Calculated properties

Calculations on rhombohedral ordered In₀.₆Ga₀.₄Sb₀.₄As₀.₆ (space group R3m, #160) with revPBE+D3(BJ) (remark: doubtful: it includes the strain energy of another functional's geometry) yield a formation energy from the elements of -0.06 eV/atom.